Calculated properties

At the PBEsol ΔSCF on r2SCAN+rVV10 geometries level, an F atom (bonded to Xe) of intact adsorbed XeF2 on fluorinated m-HfO2(-111) slab with 18.3 F atoms per nm² of surface (surface concentration Γ = 0.76 nm⁻²) (remark: not checked against measurements; the surface is metastable, as it has a lower form; a bond of the surface opens; less sure, as electrons probably drifted into a level that the hole pulls down) shows a core-level F 1s binding-energy shift (relative to F bonded to Xe in gaseous XeF2) of 0.73 eV.

At the PBEsol ΔSCF on r2SCAN+rVV10 geometries level, an F atom (bonded to C; one of 4 alike) of intact adsorbed hexafluorobutadiene on bare anatase TiO2(101) (coverage 0.86 per nm²) (remark: not checked against measurements; at best metastable, as a reacted form is lower) shows a core-level F 1s binding-energy shift (relative to F bonded to C in gaseous C4F6, F-C 1.31 Å) of -0.39 eV.

At the PBEsol ΔSCF on r2SCAN+rVV10 geometries level, an F atom (bonded to Al and Ru of the surface) of reacted ClF3 (split into Cl (on Al and Ru), F (on Al and Ru) and 2 × F (on Al)) on clean (110)-oriented RuAl surface (surface concentration Γ = 1.00 nm⁻²) (remark: not checked against measurements; other products may be lower) shows a core-level F 1s binding-energy shift (relative to F bonded to Cl in gaseous ClF3, a mean over 3 such atoms, after adding the adsorbate-free surface's work function) of -4.15 eV.

At the r2SCAN ΔSCF on r2SCAN+rVV10 geometries level, an F atom (in C5HF6O2; bonded to C; one of 6 alike) of reacted hexafluoroacetylacetone (enol) (split into C5HF6O2 (on In) and H (on O)) on hydroxylated bixbyite In2O3(111) surface with 3.4 bridging OH groups per nm² (surface concentration Γ = 0.56 nm⁻²) (remark: not checked against measurements; other products may be lower) shows a core-level F 1s binding-energy shift (relative to F bonded to C in gaseous Hhfac, a mean over 6 such atoms) of -1.94 eV, an initial-state part of the F 1s shift (relative to F bonded to C in gaseous Hhfac, a mean over 6 such atoms) of -0.79 eV and a final-state (screening) part of the F 1s shift (relative to F bonded to C in gaseous Hhfac, a mean over 6 such atoms) of -1.15 eV.

At the PBEsol ΔSCF on r2SCAN geometries level, the Ti-F pair (Ti(Si)–F(C)) in 4H-SiC (4H polytype, charge -1, on the C site with 4 Si at 1.89 Å and the Si site with 4 C at 1.89 to 1.90 Å, atom: F with 1 Si at 1.60 Å and 1 Ti at 2.04 Å, part of the defect) (remark: such values missed their lab check, which had only other elements) shows a core-level F 1s binding-energy shift (relative to F on C's site at charge +1) of -1.44 eV.

According to PBEsol ΔSCF on r2SCAN+rVV10 geometries, an F atom (bonded to 2 Al of the surface; one of 2 alike) of reacted ClF3 (split into Cl (on Al) and 3 × F (on Al)) on bare Al(111) (coverage 0.91 per nm²) (remark: not checked against measurements; other products may be lower) has a core-level F 1s binding-energy shift (relative to F bonded to Cl in gaseous ClF3, a mean over 3 such atoms, after adding the adsorbate-free surface's work function) of -3.47 eV.

At the r2SCAN ΔSCF on r2SCAN+rVV10 geometries level, an F atom (in F4W; bonded to W; one of 2 alike) of the adsorbed product of the step WF5* → WF4* + F* (earlier: WF6 dissociates at its bond to F) on bare Co(0001) (coverage 1.19 per nm²) (remark: not checked against measurements; the product may have lower forms) shows a core-level F 1s binding-energy shift (relative to F bonded to W in gaseous WF6, after adding the adsorbate-free surface's work function) of -3.85 eV, an initial-state part of the F 1s shift (relative to F bonded to W in gaseous WF6, after adding the adsorbate-free surface's work function) of -0.96 eV and a final-state (screening) part of the F 1s shift (relative to F bonded to W in gaseous WF6, after adding the adsorbate-free surface's work function) of -2.89 eV.

At the PBEsol ΔSCF on r2SCAN+rVV10 geometries level, an F atom (bonded to Ta; F-Ta 1.86 Å; one of 2 alike) of intact adsorbed TaF5 on clean NiSi(010) surface (indexed in Pnma with b as the shortest axis) (surface concentration Γ = 0.89 nm⁻²) (remark: not checked against measurements; the thin slab distorts; the surface is metastable, as it has a lower form; partly dissociated, with a bond stretched by over 18%; at best metastable, as a reacted form is lower) shows a core-level F 1s binding-energy shift (relative to F bonded to Ta in gaseous TaF5, a mean over 5 such atoms, after adding the adsorbate-free surface's work function) of -3.40 eV.

At the r2SCAN ΔSCF on r2SCAN+rVV10 geometries level, an F atom (in F3S; bonded to S; F-S 1.56 Å; one of 2 alike) of reacted SF4 (split into F3S (on O) and F (on Al)) on clean α-Al2O3(0001) slab (surface concentration Γ = 0.73 nm⁻²) (remark: not checked against measurements; other products may be lower; less sure, as electrons probably drifted into a level that the hole pulls down) shows a core-level F 1s binding-energy shift (relative to F bonded to S in gaseous SF4, a mean over 4 such atoms) of -0.89 eV and a final-state (screening) part of the F 1s shift (relative to F bonded to S in gaseous SF4, a mean over 4 such atoms) of -1.43 eV.

At the r2SCAN ΔSCF on r2SCAN+rVV10 geometries level, an F atom (bonded to 2 La of the surface) of reacted F2 (split into 2 × F (on La)) on La2O3(0001) (hexagonal phase, clean surface) (surface concentration Γ = 0.83 nm⁻²) (remark: not checked against measurements; other products may be lower; a little less sure, as it converged slowly) shows a core-level F 1s binding-energy shift (relative to F bonded to F in gaseous F2) of -8.49 eV and a final-state (screening) part of the F 1s shift (relative to F bonded to F in gaseous F2) of -3.05 eV.

At the RPBE ΔSCF on r2SCAN+rVV10 geometries level, an F atom (bonded to C; one of 6 alike) of intact adsorbed hexafluoroacetylacetone (enol) on clean (100)-oriented TiN surface (surface concentration Γ = 0.86 nm⁻²) (remark: not checked against measurements; at best metastable, as a reacted form is lower) shows a core-level F 1s binding-energy shift (relative to F bonded to C in gaseous Hhfac, a mean over 6 such atoms, after adding the adsorbate-free surface's work function) of -3.68 eV.

At the HSE06 ΔSCF on r2SCAN+rVV10 geometries level, an F atom (in FN; bonded to N) of reacted NF3 (split into FN (on Ge and Si), F (on Si) and F (on Ge)) on Si0.5Ge0.5(100)-(2×1), with one Cl on each dimer atom (coverage 0.82 per nm²) (remark: not checked against measurements; one random arrangement of the alloy; other products may be lower; less sure, as electrons probably drifted into a level that the hole pulls down) shows a core-level F 1s binding-energy shift (relative to F bonded to N in gaseous NF3) of -3.81 eV.

At the PBEsol ΔSCF on r2SCAN+rVV10 geometries level, an F atom (in F4Mo; bonded to Mo; F-Mo 1.82 Å) of reacted MoF6 (split into F3Mo (on N) and 3 × F (on Si)) on bare β-Si3N4 (0001) surface (surface concentration Γ = 0.67 nm⁻²) (remark: not checked against measurements; the surface is metastable, as it has a lower form; other products may be lower; less sure, as electrons probably drifted into a level that the hole pulls down) shows a core-level F 1s binding-energy shift (relative to F bonded to Mo in gaseous MoF6) of -1.34 eV.

At the HSE06 ΔSCF on r2SCAN+rVV10 geometries level, an F atom (bonded to Cu of the surface) of reacted HF (split into F (on Cu) and H (on O)) on clean (111)-oriented Cu2O surface (surface concentration Γ = 0.81 nm⁻²) (remark: not checked against measurements; another termination may be more stable; the surface is metastable, as it has a lower form; includes a rearrangement of the slab; other products may be lower) shows a core-level F 1s binding-energy shift (relative to F bonded to H in gaseous HF) of -6.47 eV.

At the r2SCAN ΔSCF on r2SCAN+rVV10 geometries level, an F atom (bonded to 3 Zn of the surface) of the adsorbed product of the step WF5* → WF4* + F* (earlier: WF6 dissociates at its bond to F) on bare wurtzite ZnO(10-10) (coverage 0.75 per nm²) (remark: not checked against measurements; the product may have lower forms) shows a core-level F 1s binding-energy shift (relative to F bonded to W in gaseous WF6) of -3.17 eV, an initial-state part of the F 1s shift (relative to F bonded to W in gaseous WF6) of -1.67 eV and a final-state (screening) part of the F 1s shift (relative to F bonded to W in gaseous WF6) of -1.50 eV.

According to PBEsol ΔSCF on r2SCAN+rVV10 geometries, an F atom (bonded to 2 Al of the surface) of reacted hexafluorobutadiene (split into 2 × F (on Al) and C4F4 (on Al and Ni)) on bare NiAl(110) (coverage 1.08 per nm²) (remark: not checked against measurements; other products may be lower) has a core-level F 1s binding-energy shift (relative to F bonded to C in gaseous C4F6, F-C 1.35 Å, after adding the adsorbate-free surface's work function) of -3.93 eV.